Crystal	Space group	System	Theory	Result
Ga2Al8P4Sb5As	C2	+1% biaxial strain parallel to (001)	DFT (PBEsol)	hole conductivity effective mass (directional harmonic mean) 0.195 m₀; strain energy per atom 1.454 meV atom⁻¹; average in-plane stress (tensile positive) 0.958 GPa
CsS3	P-1	-	DFT (PBEsol)	computed smallest direct gap 1.709 eV
Mn2ZnAu3	Cmmm	-	DFT (PBEsol)	D(E) averaged from about 0.4 eV below to about 0.4 eV above EF 0.530 states/eV per atom; maximum site-projected spin moment 3.763 Bohr magnetons
Li3Ge	Fm-3m	-	WC	average volume per atom 15.1 Å3/atom